Calculated properties

Ag3HfRh8 (P3m1) was studied in PET-MAD-S 1.6 (machine-learned potential), where its mean atomic volume equals 15.8 Å³/atom.
Within r2SCAN meta-GGA, ordered Ga0.5Al0.5As0.5Sb0.5 (P2/m) is found to have a mean atomic volume of 26.6 Å³/atom.